| crystal | space group | case | theory | ΔE<sub>sub</sub> [eV] |
|---|---|---|---|---|
| Pd<sub>4</sub>CuIn intermetallic | C2/m | lithium replacing palladium (Li<sub>Pd</sub>) (next to 2 Cu, 3 In and 7 Pd), 1 out of 24 | DFT (PBEsol) | -0.55 |
| CsKSb3 | Fmmm | Sr substituting for K, 1 in 6 | r2SCAN meta-GGA | -0.80 |